Simulation summary

According to r2SCAN (on a learned potential's structures, which DFT didn't relax again where its forces were small, with any size correction from that potential's own relaxations), alpha-calcium metasilicate (C2/c) has an interstitial H migration barrier along the lowest-energy path of 0.26 eV.
According to r2SCAN+rVV10, YSiTe3 (R-3) has a shear modulus G of 15 GPa and an E of 38 GPa.
According to DFT-r2SCAN, SrO (strontium oxide) (P63/mmc) has a shear modulus G of 49 GPa and an E of 124 GPa. Experimentally, SrO (Fm-3m) has a shear modulus of 58.7 GPa (300 K, Hill average of single-crystal elastic constants) and a Young's modulus of 146.9 GPa (240 K, Hill average of single-crystal elastic constants).
At the DFT-r2SCAN level, ZnCdSi2P4 (I-4) shows a r2SCAN high-frequency relative permittivity of 9.63.
At the HSE06+D3 level, Cd5S5HCl (Pm) shows a V/N of 23.6 A^3/atom.
At the r2SCAN, for its lowest face level, Na2BaCrO5 (I4/mcm) shows a surface energy γ of 0.39 J/m^2.
According to DFT-r2SCAN, magnesium titanium oxide (Mg26Ti6O31) (Pm-3m) (spin-unpolarized) has a V/N of 9.5 A^3/atom.
According to r2SCAN+rVV10, palmierite-type Nb2Ba3O8 has a density ρ of 5.41 g/cm3, a decomposition energy (negative if stable) of 45 meV atom⁻¹ and a cohesive energy (E_coh) of 6.51 eV/atom.
At the DFT-r2SCAN level, copper titanium tantalum oxide (Cu3Ti2TaO8) (C2/m) shows a magnetic moment per atom of 0.00 μB/atom.
At the DFT-r2SCAN level, Sn12Ge4Si (Fd-3m) shows a V/N of 35.7 A^3/atom.
According to r2SCAN+rVV10, calcium aluminum arsenide (Ca5Al2As6) (Pbam) has a density ρ of 3.80 g/cm3, a decomposition energy (negative if stable) of -3 meV atom⁻¹ and a cohesive energy (E_coh) of 4.04 eV/atom.
At the DFT-r2SCAN level, the CaPoO3 (001) surface (Pnma) shows a γ_surf of 0.65 J/m^2.
According to HSE06, as a correction to r2SCAN+rVV10, the (0001) surface of yttrium indium selenide (YInSe2) (R-3m) has an IP_HSE06 of 3.84 eV and a depth of the HSE06 conduction band edge below the vacuum level at the most stable surface of 2.88 eV.
According to r2SCAN+rVV10, W2TeSe2S (P3m1) has a magnetic moment per atom of 0.00 μB/atom.
At the DFT-r2SCAN level, Mg3CdO4 (I4/mmm) shows an enthalpy of formation of -2.44 eV/atom.
At the r2SCAN+rVV10 level, copper mercury indium selenide (CuHg2InSe4) (Cm) shows a theoretical band gap of 0.00 eV.